Calculated properties

r2SCAN+rVV10 run on TaC(110)/FE-Hf0.5Zr0.5O2(001) (Pca2_1)/TaC(110) junction at zero bias (short circuit), 8 cation planes thick, ordered alloy, rock-salt TaC strained to fit the film, abrupt single-domain model, polarization counted from cubic fluorite, at the interface that the polarization points toward (remark: not checked against measurements; the film reconstructed here) finished: areal density of O(film)–Ta(electrode) contacts = 15.1 per nm², smallest interatomic separation between film-side O and electrode-side Ta = 2.10 Å, mean interfacial bond length between film O and electrode Ta = 2.17 Å, areal density of Zr(film)–C(electrode) contacts = 6.3 per nm², smallest interatomic separation between film-side Zr and electrode-side C = 2.17 Å, mean interfacial bond length between film Zr and electrode C = 2.38 Å